Simulation summary

Crystal  Space group  System  Theory  Result  expt.
ZnBeS2  R3m, no. 160  (11-20) surface  r2SCAN  E_surf 0.50 J m-2  -
NiTe  R-3m, no. 166  -  r²SCAN+rVV10  calculated density 7.35 g/cm³; energy relative to competing phases 23 meV per atom; E_coh per atom 3.86 eV atom⁻¹; DOS at the Fermi level 0.68 per eV per atom  NiTe (P63/mmc): cohesive energy = 660 kJ/mol (heats of formation); NiTe (imgreite, P63/mmc): density = 8.47 g/cm³ (calculated from X-ray cell)
Mg5ZnO6  C2/m, no. 12  -  G₀W₀@r²SCAN  calculated E_g^QP (G₀W₀) 6.78 eV  -
L12 Cu3Al  Pm-3m  interstitial H  r2SCAN  interstitial hydrogen binding energy -0.62 eV; change in cell volume induced by one extra hydrogen atom 2.9 Å3; change in the cell's net magnetic moment due to a single hydrogen interstitial 0.00 μB  -
Ba3InCrO6  R-3c, no. 167  -  r2SCAN  incompressibility 111 GPa  -
Be26SbSe27  F-43m, no. 216  -  r2SCAN  magnetization M 0.00 Bohr magnetons per atom  -
Cu3Ga  Pmmn  (102) surface  r2SCAN  E_surf 1.42 J m-2  -
Ag8AlAs7Se16  P-1, no. 2  -  r²SCANh  calculated band-gap energy 0.95 eV  -
Sr2Au3Zn5  Ibam, no. 72  (321) surface  r2SCAN  E_surf 0.80 J m-2  -
Dy3U2Ru4  C2/m  (100) surface  r2SCAN  work function Φ 3.13 eV  -
Li3Mg2Hg  Amm2, no. 38  -  r²SCAN+rVV10  magnetization M 0.00 Bohr magnetons per atom  -
ordered Mg0.2Zn0.8Se  I-4, no. 82  (310) surface  r²SCAN+rVV10  E_surf 0.67 J m-2  -
MgVSi2O6  C2/c, no. 15  -  r2SCAN  V/N 11.0 Å³ per atom  -
Dy3Ni4Si4  Immm, no. 71  -  r2SCAN  shear modulus of elasticity 56 GPa; elastic modulus (E) 146 GPa  -
Fe4Al3Si  I4/mmm, no. 139  (101) surface, slab: large  BEEF-vdW, on RPBE's structures  ΔE_ads of H* (DFT, BEEF-vdW) -0.42 eV; ΔE_ads of Cl* (DFT, BEEF-vdW) -1.41 eV; BEEF-vdW adsorption energy of H relative to that of Cl 0.98 eV  -
Zr15VO32  P1, no. 1  -  r²SCAN0  calculated band-gap energy 4.14 eV  -
Lu5NiPb3  P-62m, no. 189  -  r²SCAN+rVV10  magnetization M 0.00 Bohr magnetons per atom  -
HfNb3Al2C2  P63/mmc, no. 194  -  r2SCAN  shear modulus of elasticity 116 GPa; elastic modulus (E) 286 GPa  -
LaNi2Cu2Al  Cmmm, no. 65  -  r2SCAN  calculated band-gap energy 0.00 eV  -
HgZn3Te4  I-42m  -  r2SCAN  ΔE_f -0.47 eV atom⁻¹  -
Zn4Al  R-3m, no. 166  (01-15) surface  r2SCAN  E_surf 0.60 J m-2  -
Pd5InP  P4/mmm, no. 123  (111) surface  r2SCAN  work function Φ 4.75 eV  -
Ca3BN3  P4/mmm, no. 123  -  r2SCAN  magnetization M 0.00 Bohr magnetons per atom  -
K4BaTa6Si4O26  Amm2  N on O's site  the study of a defect (r²SCAN, against HSE06's band edges)  defect formation energy (DFE) with E_F at the center of the band gap, under defect-favoring growth conditions 2.15 eV  -
ordered MgTe0.75Se0.25  Pmn21, no. 31  (010) surface  r²SCAN+rVV10  E_surf 0.46 J m-2  -
Pt3Bi4Te2  P3, no. 143  -  r²SCAN+rVV10  incompressibility 100 GPa  -
BiSe2  C2/m, no. 12  -  HSE06 with spin-orbit coupling  E_g,dir − E_g (HSE06+SOC) 0.20 eV; HSE06 energy gap without minus with spin-orbit interaction 0.54 eV  -
Pb2Zn(BO3)2  C2/m, no. 12  -  G0W0 with spin-orbit coupling  calculated band-gap energy 4.09 eV  -
CeAu2Al2  P4/nmm  -  r2SCAN  magnetization M 0.00 Bohr magnetons per atom  -
CdAsP  I212121, no. 24  -  HSE06+D3  calculated band-gap energy 1.20 eV  -
FeIrO4  Cmmm, no. 65  -  r2SCAN  V/N 10.5 Å³ per atom  -
Sr2Au17  R-3m, no. 166  -  r²SCAN+rVV10  ΔE_f -0.28 eV atom⁻¹  -